HSE06 on r²SCAN+rVV10 geometries predicts that a free-standing (100) film of 6 cation layers cut from antipolar orthorhombic (Pbca) HfO2 (indexed on a 10.0 × 5.2 × 5.0 Å cell, at +1.5% biaxial strain, bare) (remark: not checked against measurements; it may have no barrier to the lower form; only metastable; the k-mesh can miss a band edge) has an electron affinity from the bulk CBM, averaged over both surfaces of 2.77 eV.
HSE06 on r²SCAN+rVV10 geometries predicts that a free-standing (101) film of 8 cation layers cut from polar orthorhombic (Pca21) ZrO2 (polar axis c, at +3% biaxial strain, bare) (remark: not checked against measurements; it may have no barrier to the lower form; only metastable; the k-mesh can miss a band edge) has an electron affinity (EA) based on the bulk conduction band edge, on the face with positive polarisation charge of 1.08 eV and an electron affinity E_vac − EC (bulk EC, surface with negative bound polarization charge) of 2.06 eV.
one-shot HSE06 on r²SCAN+rVV10 orbitals and geometries predicts that an unsupported (100) nanosheet comprising 12 cationic layers of t-Hf0.5Zr0.5O2 (P42/nmc) (indexed on a 3.6 × 3.6 × 5.2 Å cell, Hf and Zr in alternate planes, bare) (remark: not checked against measurements; it may have no barrier to the lower form; only metastable; the k-mesh can miss a band edge) has an electron affinity (EA) from the bulk conduction band minimum, higher-vacuum-level face of 1.74 eV and an EA (bulk band edge, lower-vacuum-level surface) of 0.90 eV.